Relaxed structures from a DFT study of AlH(CH3)2 adsorbed on Al/Rh-terminated RhAl(110) precovered with 3.0 CH2CHCH2 per nm²

They can include metastable forms and reference structures, such as a clean host or a free molecule. Learned potentials proposed many of the starting structures, and made any amorphous part.

A slab (Al33C11H22Rh32), relaxed in rev-vdW-DF2 with the first 32 atoms held:
98
Lattice="10.3569 0 0 -3.4523 9.7646 0 0 0 25" pbc="T T F"
Rh 0.863 1.221 6
Al 3.452 1.221 6
Rh 6.042 1.221 6
Al 8.631 1.221 6
Al 0 3.662 6
Rh 2.589 3.662 6
Al 5.178 3.662 6
Rh 7.768 3.662 6
Rh -0.863 6.103 6
Al 1.726 6.103 6
Rh 4.315 6.103 6
Al 6.905 6.103 6
Al -1.726 8.544 6
Rh 0.863 8.544 6
Al 3.452 8.544 6
Rh 6.042 8.544 6
Al 0 0 8.114
Rh 2.589 0 8.114
Al 5.178 0 8.114
Rh 7.768 0 8.114
Rh -0.863 2.441 8.114
Al 1.726 2.441 8.114
Rh 4.315 2.441 8.114
Al 6.905 2.441 8.114
Al -1.726 4.882 8.114
Rh 0.863 4.882 8.114
Al 3.452 4.882 8.114
Rh 6.042 4.882 8.114
Rh -2.589 7.324 8.114
Al 0 7.324 8.114
Rh 2.589 7.324 8.114
Al 5.179 7.324 8.114
Rh 0.852 1.22 10.206
Rh 6.015 1.235 10.204
Al 8.631 1.218 10.241
Rh 7.774 3.649 10.208
Al 0.002 3.665 10.246
Rh 2.592 3.661 10.2
Rh -0.866 6.107 10.198
Rh 4.306 6.111 10.208
Rh 0.875 8.541 10.211
Al 3.454 8.542 10.248
Rh 6.069 8.523 10.2
Al 3.451 1.225 10.258
Al 5.182 3.65 10.271
Al 1.733 6.114 10.255
Al 6.911 6.099 10.255
Al -1.733 8.541 10.272
Rh 7.816 0.055 12.288
Al 1.674 2.465 12.294
Al -1.676 4.835 12.307
Rh 0.9 4.935 12.346
Al 3.516 4.854 12.289
Al -0.043 7.357 12.291
Al 5.148 7.395 12.309
Al 1.814 9.747 12.327
Rh 2.617 0.031 12.358
Rh -0.851 2.444 12.416
Rh 4.277 2.413 12.432
Al 6.876 2.454 12.379
Rh 6.076 4.906 12.356
Rh 2.59 7.309 12.446
Rh 7.758 7.271 12.428
Al -3.419 9.739 12.374
H -0.708 2.658 14.042
C 2.896 0.355 14.497
Al 8.546 1.1 14.535
C 4.007 1.293 14.52
C 1.143 5.327 14.485
C 6.199 5.336 14.49
C 2.356 6.134 14.506
C 6.741 6.687 14.503
C 3.83 2.696 14.583
C -2.227 6.947 14.582
C 2.381 7.545 14.642
H 3.294 5.598 14.71
H 6.057 7.51 14.748
H 4.999 0.9 14.777
H 2.819 3.049 14.816
H -1.596 6.084 14.824
H 1.969 0.773 14.907
H 6.88 4.596 14.926
H 5.206 5.268 14.947
H 0.277 5.867 14.886
H 1.452 8.037 14.948
H 4.625 3.3 15.019
H 1.237 4.346 14.961
H -1.892 7.885 15.021
H 3.286 8.021 15.023
H -0.322 9.155 14.961
H 6.446 2.596 15.297
H -3.174 9.375 15.36
C 9.78 0.153 15.783
C 7.227 1.972 15.751
H 6.72 1.206 16.365
H 5.76 9.201 16.403
H -0.164 0.907 16.479
H 7.787 2.614 16.454

A slab (Al33C11H22Rh32), relaxed in rev-vdW-DF2 with the first 32 atoms held:
98
Lattice="10.3569 0 0 -3.4523 9.7646 0 0 0 25" pbc="T T F"
Rh 0.863 1.221 6
Al 3.452 1.221 6
Rh 6.042 1.221 6
Al 8.631 1.221 6
Al 0 3.662 6
Rh 2.589 3.662 6
Al 5.178 3.662 6
Rh 7.768 3.662 6
Rh -0.863 6.103 6
Al 1.726 6.103 6
Rh 4.315 6.103 6
Al 6.905 6.103 6
Al -1.726 8.544 6
Rh 0.863 8.544 6
Al 3.452 8.544 6
Rh 6.042 8.544 6
Al 0 0 8.114
Rh 2.589 0 8.114
Al 5.178 0 8.114
Rh 7.768 0 8.114
Rh -0.863 2.441 8.114
Al 1.726 2.441 8.114
Rh 4.315 2.441 8.114
Al 6.905 2.441 8.114
Al -1.726 4.882 8.114
Rh 0.863 4.882 8.114
Al 3.452 4.882 8.114
Rh 6.042 4.882 8.114
Rh -2.589 7.324 8.114
Al 0 7.324 8.114
Rh 2.589 7.324 8.114
Al 5.179 7.324 8.114
Rh 0.844 1.233 10.193
Al 3.454 1.213 10.245
Rh 6.037 1.215 10.217
Rh 2.59 3.653 10.236
Al 5.18 3.659 10.248
Rh 7.762 3.67 10.185
Rh -0.861 6.105 10.227
Rh 4.324 6.097 10.178
Al -1.721 8.54 10.249
Rh 0.887 8.528 10.179
Rh 6.049 8.551 10.219
Al 8.632 1.221 10.259
Al 0.012 3.661 10.278
Al 1.73 6.092 10.254
Al 6.912 6.109 10.256
Al 3.46 8.55 10.263
Rh 2.638 0.038 12.29
Al 6.871 2.473 12.28
Al -1.662 4.837 12.294
Al 3.518 4.83 12.306
Rh 6.065 4.91 12.35
Rh 2.592 7.277 12.341
Al 5.139 7.338 12.272
Al -0.013 7.398 12.322
Al -3.356 9.74 12.336
Rh 7.802 0 12.409
Al 1.687 2.429 12.385
Rh 4.337 2.414 12.422
Rh 9.465 2.41 12.364
Rh 0.91 4.929 12.437
Rh 7.768 7.294 12.427
Al 1.757 9.711 12.373
H 4.498 2.537 14.065
C 8.805 0.867 14.53
Al 3.28 1.083 14.546
C 8.923 2.305 14.482
C 6.202 5.239 14.507
C 1.931 5.494 14.508
C 7.425 6.013 14.513
C 2.585 6.798 14.466
C 7.573 0.172 14.602
C 0.522 5.367 14.574
C 7.497 7.428 14.62
H 8.347 5.45 14.705
H 9.728 0.316 14.756
H 7.997 2.826 14.774
H 2.537 4.623 14.789
H -0.03 6.293 14.783
H 6.697 0.764 14.884
H 5.33 5.78 14.897
H 3.601 6.789 14.877
H 1.986 7.59 14.924
H 6.577 7.938 14.925
H -0.566 2.697 15.014
H 6.281 4.243 14.952
H 0.099 4.483 15.05
H -1.95 7.871 15.029
H 4.123 8.925 15.007
H 1.325 2.828 15.102
C 1.941 2.09 15.632
H 1.726 9.267 15.653
C 4.261 0.034 15.926
H 1.253 1.384 16.13
H 0.109 9.047 16.336
H 2.477 2.629 16.435
H 4.513 0.711 16.762

A slab (Al33C11H22Rh32), relaxed in rev-vdW-DF2 with the first 32 atoms held:
98
Lattice="10.3569 0 0 -3.4523 9.7646 0 0 0 25" pbc="T T F"
Rh 0.863 1.221 6
Al 3.452 1.221 6
Rh 6.042 1.221 6
Al 8.631 1.221 6
Al 0 3.662 6
Rh 2.589 3.662 6
Al 5.178 3.662 6
Rh 7.768 3.662 6
Rh -0.863 6.103 6
Al 1.726 6.103 6
Rh 4.315 6.103 6
Al 6.905 6.103 6
Al -1.726 8.544 6
Rh 0.863 8.544 6
Al 3.452 8.544 6
Rh 6.042 8.544 6
Al 0 0 8.114
Rh 2.589 0 8.114
Al 5.178 0 8.114
Rh 7.768 0 8.114
Rh -0.863 2.441 8.114
Al 1.726 2.441 8.114
Rh 4.315 2.441 8.114
Al 6.905 2.441 8.114
Al -1.726 4.882 8.114
Rh 0.863 4.882 8.114
Al 3.452 4.882 8.114
Rh 6.042 4.882 8.114
Rh -2.589 7.324 8.114
Al 0 7.324 8.114
Rh 2.589 7.324 8.114
Al 5.179 7.324 8.114
Rh 0.834 1.245 10.202
Al 3.458 1.224 10.238
Rh 6.07 1.193 10.185
Rh 2.564 3.675 10.186
Rh 7.768 3.658 10.202
Rh -0.87 6.108 10.198
Rh 4.304 6.105 10.201
Rh 0.899 8.526 10.198
Rh 6.053 8.538 10.198
Al 8.634 1.225 10.268
Al 0.005 3.65 10.283
Al 5.169 3.643 10.254
Al 1.733 6.105 10.266
Al 6.908 6.104 10.265
Al 3.448 8.54 10.287
Al -1.715 8.55 10.251
Rh 2.619 0.017 12.239
Rh 4.309 2.408 12.252
Al 6.829 2.456 12.317
Al -1.658 4.84 12.295
Al 3.53 4.811 12.328
Al 5.137 7.346 12.282
Al -0.027 7.371 12.296
Al -3.369 9.745 12.299
Al 5.187 0.006 12.449
Rh 7.823 0.021 12.375
Al 1.758 2.437 12.437
Rh 9.474 2.415 12.444
Rh 0.896 4.919 12.367
Rh 6.085 4.917 12.361
Rh 2.587 7.284 12.447
Rh 7.77 7.293 12.421
C 8.061 0.374 14.52
C 9.196 1.285 14.545
C 1.158 5.242 14.509
C 6.232 5.374 14.495
C 2.313 6.128 14.528
C 7.471 6.141 14.497
C 9.087 2.694 14.616
C 2.245 7.538 14.627
C 7.549 7.557 14.634
H -1.967 5.58 14.713
H -0.178 0.853 14.777
H 3.279 5.653 14.751
H 6.633 8.119 14.845
H 7.133 0.812 14.913
H 8.098 3.101 14.854
H 0.253 5.701 14.931
H 5.378 5.953 14.872
H -1.867 8.044 14.902
H 1.277 7.984 14.88
H -0.438 3.257 15.037
H 1.358 4.265 14.96
H 6.294 4.41 15.011
H 3.1 8.068 15.045
H 4.815 9.172 14.995
H -1.467 9.636 16.894
H 0.275 0.331 17.083
H -0.638 6.283 17.159
H 5.848 7.149 17.181
Al 7.419 7.5 17.2
H 8.407 5.078 17.256
C -2.404 9.387 17.42
C -1.631 6.077 17.594
H -2.227 9.603 18.488
H -1.478 6.005 18.685

A slab (Al33C11H22Rh32), relaxed in rev-vdW-DF2 with the first 32 atoms held:
98
Lattice="10.3569 0 0 -3.4523 9.7646 0 0 0 25" pbc="T T F"
Rh 0.863 1.221 6
Al 3.452 1.221 6
Rh 6.042 1.221 6
Al 8.631 1.221 6
Al 0 3.662 6
Rh 2.589 3.662 6
Al 5.178 3.662 6
Rh 7.768 3.662 6
Rh -0.863 6.103 6
Al 1.726 6.103 6
Rh 4.315 6.103 6
Al 6.905 6.103 6
Al -1.726 8.544 6
Rh 0.863 8.544 6
Al 3.452 8.544 6
Rh 6.042 8.544 6
Al 0 0 8.114
Rh 2.589 0 8.114
Al 5.178 0 8.114
Rh 7.768 0 8.114
Rh -0.863 2.441 8.114
Al 1.726 2.441 8.114
Rh 4.315 2.441 8.114
Al 6.905 2.441 8.114
Al -1.726 4.882 8.114
Rh 0.863 4.882 8.114
Al 3.452 4.882 8.114
Rh 6.042 4.882 8.114
Rh -2.589 7.324 8.114
Al 0 7.324 8.114
Rh 2.589 7.324 8.114
Al 5.179 7.324 8.114
Rh 0.863 1.212 10.223
Rh 6.022 1.231 10.183
Al 8.629 1.215 10.239
Rh 2.58 3.675 10.195
Rh 7.764 3.659 10.226
Rh -0.851 6.099 10.196
Rh 4.323 6.102 10.216
Al 3.455 8.548 10.239
Rh 6.062 8.527 10.179
Rh 0.861 8.551 10.215
Al 3.449 1.216 10.255
Al 0.006 3.667 10.254
Al 5.189 3.659 10.27
Al 1.728 6.105 10.261
Al 6.904 6.093 10.257
Al -1.726 8.55 10.271
Rh 7.811 0.046 12.289
Al 1.681 2.458 12.29
Al -1.675 4.838 12.306
Al 3.511 4.837 12.286
Al -0.04 7.356 12.29
Al 5.147 7.399 12.324
Al 1.819 9.748 12.344
Rh 2.616 0.023 12.432
Rh -0.858 2.429 12.394
Rh 4.281 2.388 12.354
Al 6.856 2.426 12.372
Rh 0.889 4.904 12.407
Rh 6.064 4.905 12.435
Rh 2.582 7.313 12.371
Rh 7.745 7.264 12.355
Al 6.917 9.706 12.372
H -0.796 2.606 14.035
C 2.713 1.138 14.494
Al 8.524 1.056 14.538
C 3.755 2.166 14.468
C 7.046 5.424 14.509
C 2.083 5.651 14.504
C 7.607 6.773 14.48
C 2.395 7.063 14.527
C 0.785 5.096 14.619
C 5.654 5.182 14.594
C -0.436 9.525 14.591
H 1.692 1.452 14.747
H 2.928 4.966 14.661
H 7.72 4.596 14.766
H 5.024 6.044 14.841
H 0.603 9.279 14.838
H 4.687 1.835 14.939
H 3.419 3.114 14.905
H -1.753 6.837 14.931
H 6.936 7.521 14.916
H 1.59 7.68 14.938
H 0.695 4.077 14.998
H 5.311 4.238 15.015
H -0.01 5.768 14.958
H 3.359 7.322 14.975
H -1.174 8.849 15.02
H 6.509 2.659 15.265
H -3.091 9.49 15.337
C 7.196 1.939 15.732
C 9.801 0.147 15.769
H 6.574 1.179 16.239
H 5.838 9.092 16.306
H -0.247 0.88 16.538
H 7.745 2.479 16.525

A slab (Al33C11H22Rh32), relaxed in rev-vdW-DF2 with the first 32 atoms held:
98
Lattice="10.3569 0 0 -3.4523 9.7646 0 0 0 27.5" pbc="T T F"
Rh 0.863 1.221 6
Al 3.452 1.221 6
Rh 6.042 1.221 6
Al 8.631 1.221 6
Al 0 3.662 6
Rh 2.589 3.662 6
Al 5.178 3.662 6
Rh 7.768 3.662 6
Rh -0.863 6.103 6
Al 1.726 6.103 6
Rh 4.315 6.103 6
Al 6.905 6.103 6
Al -1.726 8.544 6
Rh 0.863 8.544 6
Al 3.452 8.544 6
Rh 6.042 8.544 6
Al 0 0 8.114
Rh 2.589 0 8.114
Al 5.178 0 8.114
Rh 7.768 0 8.114
Rh -0.863 2.441 8.114
Al 1.726 2.441 8.114
Rh 4.315 2.441 8.114
Al 6.905 2.441 8.114
Al -1.726 4.882 8.114
Rh 0.863 4.882 8.114
Al 3.452 4.882 8.114
Rh 6.042 4.882 8.114
Rh -2.589 7.324 8.114
Al 0 7.324 8.114
Rh 2.589 7.324 8.114
Al 5.179 7.324 8.114
Rh 0.891 1.197 10.185
Rh 6.014 1.243 10.199
Al 8.633 1.223 10.236
Al -0.012 3.645 10.248
Rh 2.586 3.658 10.198
Rh 7.739 3.679 10.19
Rh -0.869 6.101 10.194
Rh 4.309 6.108 10.207
Rh 0.873 8.542 10.206
Rh 6.074 8.525 10.193
Al 3.454 1.223 10.269
Al 5.184 3.654 10.288
Al 1.728 6.106 10.264
Al 6.907 6.101 10.269
Al -1.732 8.545 10.283
Al 3.462 8.552 10.254
Rh 7.792 0.025 12.242
Rh 9.484 2.417 12.244
Al 1.653 2.463 12.314
Al -1.67 4.817 12.329
Al 3.505 4.842 12.289
Al -0.05 7.346 12.283
Al 5.142 7.393 12.296
Al 1.811 9.738 12.309
Al 0.001 0.019 12.435
Rh 2.619 0.014 12.38
Rh 4.295 2.425 12.416
Al 6.93 2.441 12.444
Rh 0.891 4.92 12.355
Rh 6.063 4.906 12.39
Rh 2.585 7.289 12.441
Rh 7.769 7.297 12.406
C 3.957 1.039 14.531
C 1.116 5.346 14.492
C 2.325 6.172 14.518
C 6.497 6.521 14.52
C 2.735 0.282 14.552
C 4.07 2.452 14.609
C 6.244 5.111 14.569
C 7.772 7.145 14.602
H 5.624 7.183 14.649
C 2.318 7.583 14.626
H 4.89 0.478 14.691
H 3.261 5.649 14.761
H 0.198 5.873 14.798
H 1.857 0.822 14.928
H 3.178 2.995 14.942
H 1.209 4.334 14.907
H 1.368 8.051 14.901
H 5.004 2.838 15.016
H 7.066 4.498 14.959
H 5.274 4.837 14.99
H -1.773 6.513 14.978
H 3.201 8.093 15.016
H -2.57 8.163 14.992
H -0.627 9.046 14.984
H -1.047 4.407 16.514
H 1.774 2.826 17.039
Al 0.355 5.017 17.02
H -0.437 7.499 17.22
H 2.804 4.228 17.422
H 1.338 7.403 17.373
C 1.801 3.793 17.566
C 0.393 6.892 17.618
H 1.715 3.565 18.643
H 0.3 6.921 18.719
